Compound  System  Theory  Remark  Result
gas-phase dissociative electron attachment e⁻ + PMe2(SMe) → PMe2⁻ + SMe  -  ωB97M-V//ωB97X-D3(BJ)  not checked against measurements  0 K thermochemical limit for the reaction 2.27 eV
β-Si3N4(0001) (6.0 NH2/nm², 6.0 NH/nm²)  Hf atom (in H6HfN3; bonded to 3 N, and to 2 N of the surface) of the adsorbed product of the step N-Hf(NH2)2(NEtMe)* + NH3 → N-Hf(NH2)3* + HNEtMe (earlier: Hf(NEtMe)4 binds at N-H and loses NEtMe as HNEtMe, then NH3 replaces the grafted group's NEtMe with NH2, releasing HNEtMe (twice)), coverage 0.67 per nm²  r²SCAN ΔSCF on r²SCAN+rVV10 geometries  its lab check passed, but had no case like this; its calibration, in a metal, may not carry over; the product may have lower forms; less sure for a transition metal in a compound  Hf 4f7/2 XPS binding energy referred to the vacuum level of the surface before adsorption and calibrated to a single measured peak 19.49 eV
dissociative ionization of gas-phase AlCl2Br by electron impact to give AlClBr⁺ + Cl + 2e⁻  -  ωB97M-V//ωB97X-D3(BJ)  not checked against measurements  0 K thermochemical limit for the reaction 12.58 eV
F-transfer step from adsorbed MoF4 to the Mo(110) surface, MoF4* → MoF3* + F*  -  rev-vdW-DF2  -  r(Mo···F) of the scissile bond in the transition structure 2.97 angstrom; imaginary frequency of the transition state (magnitude, rigid slab) 81 cm^-1; Bader charge on the adsorbate in the transition state (net) -1.72 e; zero-point energy correction to the forward activation energy -0.02 eV
Si(nPr)(OMe)3 adsorbed on bare TiN(100)  coverage 0.56 per nm², intact  r²SCAN+rVV10  -  total Bader charge summed over the adsorbate atoms, net of nuclear charge -0.01 e; ΔWF on adsorption -0.32 eV
electron-induced ion-pair dissociation of gaseous Mo(C4H6)(CO) into CO⁺ and Mo(C4H6)⁻  ligand: butadiene  CCSD(T)//ωB97X-D3(BJ)  not checked against measurements; some of this molecule's thresholds have a large triples correction; a ground state's spin is unsure  0 K thermochemical limit for the reaction 15.48 eV
protolytic elimination of CH4 from Al(CH3)3 + CH3OH to form Al(CH3O)(CH3)2 in the gas phase  -  ωB97X-D3(BJ)  -  new Al–O bond length in the first product 1.70 angstrom; first-product Mayer bond order for the newly created Al–O bond 1.14; Hirshfeld partial charge on the Al atom of the first product 0.62 e; new H–C bond length in the second product 1.10 angstrom; Mayer bond order of the second product's new hydrogen–carbon bond 1.00
tetragonal (P42/nmc) HfO2 with Ca on 6.25% of the cation sites and compensating vacancies on 3.12% of the O sites  clamped to the polar phase's (111) plane at +2% biaxial strain, in its own lowest orientation, one quasi-random Hf30Ca2O62 cell  r²SCAN+rVV10  the tetragonal cell is distorted, and is tetragonal only on average  effective coordination number around Ca 7.0; average bond length l_av of Ca 2.386 angstrom; effective coordination number around Hf 6.6; average bond length l_av of Hf 2.137 angstrom; effective coordination number around O 3.4; average bond length l_av of O 2.145 angstrom